Calculated properties

TaNi2Pd (space group Pmmn) by PBEsol => electronic density of states near the Fermi level (within about 0.4 eV) 0.599 states/eV per atom
Tl-In-Sn-Bi compound TlInSn2Bi2 (space group Pm), superlattice period 1 + 1 by PBEsol (remark: doubtful) => electronic density of states near the Fermi level (within about 0.4 eV) 0.477 states/eV per atom